Compound, Space group, Case, Theory, Remark, Result
KMgPO4, P21/c, -, BLYP, -, electron band mass 0.50 m0
cubic VMo3, "Fm-3m, no. 225", -, HSE06, doubtful: it includes the strain energy of another functional's geometry, heat of formation -0.11 eV per atom
orthorhombic Ca3NbN3, "Cmcm, no. 63", -, HSE06, -, electron band mass 0.38 m0
rhombohedral LiAg2InCl6, "R3, no. 146", -, HSE06, -, calculated E_gap 3.64 eV
orthorhombic Cd3HgSeS3, "Ima2, no. 46", -, HSE06, -, mass density 5.581 g cm⁻³; ⟨d_NN⟩ 2.571 Å; lattice parameter a 8.440 Å; cell parameter along the b axis 8.431 Å; c lattice constant 11.93 Å
rhombohedral Mn4SnSe8, "R-3m, no. 166", spins ferromagnetic, HSE06, -, magnetization M 1.08 μB per atom
monoclinic NiWS4, "P2/c, no. 13", -, PBEsol, -, calculated E_gap 0.00 eV
triclinic C5H6N2Se4, "P-1, no. 2", at 6 GPa, N12-SX, -, calculated E_gap 0.00 eV
monoclinic C14H24CoN2O15As4, "C2/c, no. 15", on the lattice of C14H24CoN2O15P4, optB88-vdW+U, -, highest spin moment of any atom 2.765 μ_B
monoclinic CsCuAs, "C2/m, no. 12", -0.5% biaxial strain in the (100) plane, r2SCAN, -, volume 31.2 A^3/atom
orthorhombic CaMgTi4O10, "Amm2, no. 38", -, Hartree-Fock, -, calculated lowest direct bandgap 14.21 eV
Hf8NiAg3, P4/mmm, -, r2SCAN, -, heat of formation -0.16 eV per atom
monoclinic ordered RuAs1.5P0.5, "Pm, no. 6", -, HSE06, -, lattice parameter a 5.325 Å; cell parameter along the b axis 2.938 Å; c lattice constant 6.101 Å; mass density 7.968 g cm⁻³; ⟨d_NN⟩ 2.382 Å; cell angle beta (conventional cell) 90.86 degrees
tetragonal CrFe2AuN, "P4/mmm, no. 123", -, PET-OMat-S (machine-learned potential), -, shear modulus (VRH average) 72.31 GPa; Young's modulus (Voigt–Reuss–Hill average) 165.6 GPa; elastic tensor component C11 174.9 GPa; elastic tensor component C12 15.38 GPa; elastic tensor component C13 28.30 GPa; elastic tensor component C33 211.1 GPa
cubic MnNi2Li, "Fm-3m, no. 225", -, r2SCAN, -, lowest q = 0 optical phonon frequency ν_opt (minus sign if imaginary) 200.1 cm^-1
monoclinic CoGe, C2/m, -, PBEsol, -, volume 12.8 A^3/atom